Computed values

crystal  symmetry  system  method  remark  ionization potential [eV]  observed
ordered Ga$_{0.8}$Al$_{0.2}$P  #160  (11$\bar{2}$0) surface plane, 3.8 Å thick layer  PBEsol  -  5.66  -
Cu$_2$InAlSe$_4$  #164  (11$\bar{2}$0) surface plane, 9.9 Å thick layer  PBE  -  5.48  -
1T-SnS$_2$  -  2D form, 3L  PBE+D3(BJ)  -  6.67  SnS2 (P-3m1): ionisation energy 6.44 eV (single crystal, 300 K, slight surface contamination, possible band bending, XPS)
InSc$_2$N$_3$  #156  (11$\bar{2}$0) surface plane, 5.2 Å thick layer  HSE06  -  4.62  -
beta-Si$_3$N$_4$  #176  (0001) surface plane, 4.4 Å thick layer  PBE+D3  -  5.80  -
Cd$_2$HgCl$_6$  -  neutral vacant Cd site (Va$_\text{Cd}$) in a sheet, supercell of 27 atoms  LDA  -  7.96  -
trigonal LiNbO$_3$  -  (11$\bar{2}$0) surface plane, 10.4 Å thick layer  LDA  -  6.86  -
GaAlAs2  Pmn21  (110) surface, 10.8 Å film  LDA  -  5.03  -
WMo$_2$S$_6$  #8  2D form, 3L  r2SCAN+D3(BJ)  doubtful  5.42  -
HfSnO$_4$  #65  (100) surface plane, 13.4 Å thick layer  PBEsol  -  7.50  -
ordered Mg$_{0.6}$Zn$_{0.4}$O  -  (100)-cut slab, ~13 Å thick ({211} of the parent cubic lattice), outermost Zn replaced by Sn  r²SCAN  -  5.20  -
ordered In$_{0.2}$Ga$_{0.8}$P  #160  (11$\bar{2}$0) surface plane, 3.9 Å thick layer  PBEsol  -  5.57  -